{"formula": "C54 titanium digermanide", "sg": "Fddd, orthorhombic", "xc": "the RPA on formation and cohesion (on r²SCAN's orbitals)", "cohesive energy by the RPA [eV per atom]": 4.49}
{"formula": "cubic Laves phase HfCo2", "xc": "the RPA on formation and cohesion (on r²SCAN's orbitals)", "cohesive energy by the RPA [eV per atom]": 5.19}
{"formula": "tetragonal MgHfAs2", "sg": "I4_1/amd, tetragonal", "xc": "the RPA on formation and cohesion (on r²SCAN's orbitals)", "cohesive energy by the RPA [eV per atom]": 4.16}